Simulation summary

Within DFT (r2SCAN), In12C2P3N [P1] is found to have an E_form of 0.24 eV per atom. Within DFT (r2SCAN), CuCoNb [Amm2, no. 38] is found to have a lattice constant a of 7.954 angstrom, a cell length b of 4.761 angstrom and a unit-cell edge length c of 8.462 angstrom. A neutral vacant Cd site (Va_Cd) in a sheet of cadmium iodide (CdI₂) (supercell of 36 atoms) was studied in mBEEF, where its electron affinity χ equals 6.86 eV. In on the Cu site (In_Cu) in CuPN₂ [I-42d, no. 122] (In doping level: 12.5%) was studied in hybrid DFT (HSE06), where its calculated maximum gap around the Fermi energy equals 1.673 eV and its calculated HOMO-LUMO gap equals 0.723 eV. The (110) surface of WRuGe2 [Fm-3m] (4.3 Å film) was studied in r²SCAN+D3(BJ)-ATM, where its γ_surf equals 1.15 J/m2. Pt₅Ni₃Si₈Ge₈ [I4/mmm, no. 139] was studied in DFT (r2SCAN), where its theoretical density equals 8.454 g/cm3, its nearest-neighbor distance averaged over all atoms equals 2.438 angstrom, its lattice constant a equals 5.744 angstrom, its unit-cell edge length c equals 23.30 angstrom, its average distance from Ni to its 8 nearest neighbors equals 2.420 angstrom and its average distance from Pt to its 8 nearest neighbors equals 2.554 angstrom. Within DFT (r2SCAN), the (0 1 0) facet of AuLa₄Br₅ [C2/m, no. 12] (thickness t = 8.1 Å) is found to have a γ_surf of 0.57 J/m2. The neutral Ag self-interstitial (Agᵢ) in In₂AgAuNi [P3m1, no. 156] (30 atoms per supercell, pure elements as reference) was studied in DFT (LDA) (remark: doubtful: it includes the strain energy of another functional's geometry), where its E_form equals 0.24 eV. H on the O site (H_O) (5-fold site) in tristrontium silicate (Sr₃SiO₅) [P4/ncc, no. 130] (site fraction 1/20) was studied in DFT (r2SCAN), where its total spin magnetic moment of the cell equals 1 μB and its largest atomic spin magnetic moment equals 0.064 μB. Within optB88-vdW, the (110) surface of Zr2AuAg [P4mm] (7.4 Å film) is found to have an E_vac − EF of 4.36 eV. A (100) film of Pt₂CoRh₆ (approximately 11 Å thick, indexed in the ordered unit cell, with Ir on the outermost Rh sites) was studied in DFT-PBEsol, where its D(E) averaged from about 0.2 eV below to about 0.2 eV above EF equals 1.558 states/eV per atom, its spin polarisation near the Fermi level equals -0.73 % and its largest atomic spin magnetic moment equals 1.829 μB. A sheet of nickel phosphorus triselenide (NiPSe₃) [R-3, no. 148] (1L) was studied in HSE06+D3 (remark: not the ground state), where its calculated band gap equals 1.77 eV. When bulk NiPSe3 (C2/m) is measured, the optical gap is 1.2 eV. Within DFT (r2SCAN), a neutral vacant As site (Va_As) in Sc₃CAs [Cmcm, no. 63] (supercell of 30 atoms) is found to have a D(E) averaged from about 0.4 eV below to about 0.4 eV above EF of 0.737 states/eV per atom. Within DFT (r2SCAN), the (1 0 0) facet of Sn₂CdTe₃ [I4/mmm, no. 139] (thickness t = 4.4 Å) is found to have a nearest-neighbor distance averaged over all atoms of 2.907 angstrom, a vertical distance between the film's topmost and bottommost nuclei of 4.571 angstrom and a shortest interatomic contact of 2.856 angstrom. The (100) surface of Mg2LaPd2 [I4/mmm] (8.2 Å film) was studied in hybrid DFT (HSE06), where its calculated band gap equals 0.00 eV. As on the Te site (As_Te) (next to 2 Cd and 2 Hg) in HgCd₄S₃Te₂ [Cm, no. 8] (site fraction 1/6) was studied in optB86b-vdW (remark: doubtful: it includes the strain energy of another functional's geometry), where its substitutional energy equals 0.96 eV.